Calculated properties

| formula | case | method | remark | oxygen-17 quadrupolar coupling C_Q [MHz] | EFG tensor asymmetry |
|---|---|---|---|---|---|
| melt-quenched amorphous InGaZnO4 (quench rate 270 K/ps) | O atom (bonded to 1 Ga and 3 Zn at 1.89 to 2.10 Å), non-defective cell, melt-quench realization 8 | r2SCAN | such values missed their lab check; a learned potential made the glass | -1.54 | 0.48 |